Task: estimate the RPBE ΔSCF on r²SCAN+rVV10 geometries result for a surface Ni atom (bonded to H and 4 Si; 0.1 Å above the adsorbate-free surface's top heavy atom) beside reacted SiH2I2 (split into SiH2 (on Ni and Si), I (on Ni) and I (on Si)) on bare NiSi(010), in the setting Pnma, whose b is the shortest axis (coverage 0.89 per nm²) (remark: its lab check passed, but had no case like this; the thin slab distorts; the surface is metastable, as it has a lower form; other products may be lower).
Answer: Ni 2p3/2 CLS relative to the substrate component -0.73 eV